Task: estimate the r2SCAN-D4/SMD//B3LYP-D4 result for Ge–H bond oxidation in Ge(GeH₃)₂(OH)-H (germanium cluster model) by aqueous H₂O₂ (concerted oxidation with 3 additional explicit waters, etchant concentration 1 mol L⁻¹) (remark: this method missed its lab check; the change with temperature is unreliable; B3LYP-D4 and ωB97M-V disagree, so the saddle may be misplaced; ωB97M-V's barriers for Ge and SiGe are far above those from measured etch rates).
Answer: log10 of the per-bond transition state theory rate in s⁻¹ at 80 °C in 1 M etchant -0.3

Task: estimate the PBEsol + defect scattering theory result for interstitial N in Rh2Si [Pnma] (remark: not checked against measurements).
Answer: isotropic average of the dilute-limit defect resistivity per at.% 40.1 μΩ cm per at.%

Task: estimate the rev-vdW-DF2 result for SiClF₃* dissociation to SiF₃* + Cl* on the NiSi(111) surface exposing both Ni and Si (remark: not checked against measurements).
Answer: reaction energy with each species adsorbed separately -1.31 eV

Q: What does PBEsol on HSE06 geometries give for the nitrogen–vacancy centre (N_C–V_C) in diamond (carbon) (charge -2, spin 1/2, about Cs symmetry, nucleus: C with 4 C at 1.53 to 1.55 Å, 2.45 Å from the atom with the most spin, mean of 2 alike, the lower in isotropic coupling's size of 2 such)?
A: The ¹³C isotropic hyperfine parameter a_iso is 20.6 MHz, the dipolar ¹³C hyperfine coupling constant T (A∥ = a_iso + 2T) is 2.44 MHz and the ∫(ρ↑ − ρ↓) dV over the atom's Voronoi cell is 0.020 electrons.

Q: What does ωB97M-V/SMD//B3LYP-D4 give for the wet-etch step in which aqueous OH⁻ breaks the Si-C bond of the SiCN cluster model Si(NH₂)₃-CH₂SiH₃ (plus 3 explicit H2O, etchant conc. 1 M, proceeding associatively) (remark: this method missed its lab check)?
A: The gas-phase electronic term ΔE‡_gas of the Gibbs energy of activation at 25 °C is -35.4 kJ/mol, the implicit-solvent correction to the activation free energy at 25 °C is 63.8 kJ/mol, the zero-point energy contribution to the Gibbs free energy of activation at 25 °C is 17.4 kJ/mol, the finite-temperature enthalpy correction to the Gibbs free energy barrier (without ZPVE) at 25 °C is -5.8 kJ/mol and the activation entropy term −TΔS‡ at 25 °C is 64.7 kJ/mol.

Task: estimate the RPBE//rev-vdW-DF2 result for CH₃NCCH₂ adsorbate on CoSi₂(111), Si-terminated (remark: the same calculation in rev-vdW-DF2 missed its lab check).
Answer: ΔE_ads (negative for stable adsorption) -1.36 eV and formation energy (gas-phase references: CH₄, NH₃, H₂) 4.01 eV

Q: What does LAK on r2SCAN geometries give for a Zn atom (bonded to 3 O; to 4 O without the defect; 1.69 Å from the defect) at an O vacancy (charge 0; the missing O was bonded to 1 In and 3 Zn; nearest metals Zn at 1.5 Å, Zn at 1.7 Å, Zn at 1.8 Å, In at 2.3 Å and Zn at 3.3 Å) in amorphous In-Ga-Zn-O (In:Ga:Zn = 1:1:4) (remark: such values missed their lab check; a learned potential made the glass)?
A: The electric quadrupole interaction constant C_Q(⁶⁷Zn) is 12.6 MHz.

Task: estimate the r2SCAN+rVV10 result for RuO4 adsorbed on a full inhibitor layer of aniline (bound by aniline → C6H6N* + ½ H2; 1.9 per nm²), less one molecule per cell, on bare ruthenium(0001) (surface cell area 1.57 nm²) (remark: not checked against measurements).
Answer: adsorption energy of the intact molecule, negative when bound -4.70 eV